Computed values

vdW-DF-cx run on Ag1 Au2 Bi1 Ca4 in R-3m, #166 finished: D(E) averaged from about 0.4 eV below to about 0.4 eV above EF = 0.509 states/eV per atom, Ca4Ag3Bi–Ca4Au3Bi mixing energy (R-3m endmembers as reference) = 0.060 meV/atom
r2SCAN+SOC run on As3 Sb3 Sc10 in P-62m, #189, P_As, substituted fraction x = 1/6 finished: D(E) averaged from about 0.4 eV below to about 0.4 eV above EF = 0.743 states/eV per atom
DFT (PBEsol) run on Rh7 Ru1 in Fm-3m, #225, V_Rh[0] (next to 10 Rh and 2 Ru), supercell size: 32 atoms finished: D(E) averaged from about 0.4 eV below to about 0.4 eV above EF = 1.315 states/eV per atom
r2SCAN meta-GGA run on Co1 Fe14 Pt1 in Pm-3m, #221 finished: D(E) averaged from about 0.4 eV below to about 0.4 eV above EF = 0.589 states/eV per atom, spin polarization ratio near the Fermi energy = -54.39 %, maximum atom-resolved spin moment = 2.887 Bohr magnetons
r2SCAN+rVV10 run on Hf4S5Se2Te in Cm, neutral S vacancy (site 2 of 5), 24-atom cell finished: D(E) averaged from about 0.4 eV below to about 0.4 eV above EF = 0.283 states/eV per atom
OFR2 run on C1 Hf6 N6 Zr1 in R3m, #160 finished: D(E) averaged from about 0.4 eV below to about 0.4 eV above EF = 0.289 states/eV per atom
DFT (PBEsol) run on B3N2As in P3m1, neutral B-on-As antisite (site 1 of 2), 48-atom cell finished: D(E) averaged from about 0.4 eV below to about 0.4 eV above EF = 0.093 states/eV per atom
optB88-vdW run on Rh2 Sn2 Sr1 in Cmme, #67 finished: D(E) averaged from about 0.4 eV below to about 0.4 eV above EF = 0.608 states/eV per atom